Calculated properties

single W adatom on Zn-substituted Cu(111) (Zn in 1/4 of the top layer) / r²SCAN+rVV10 (remark: this method missed its lab check on metal adatoms; the added element's arrangement is assumed) / Ead, free-atom reference (negative for exothermic adsorption) -3.230 eV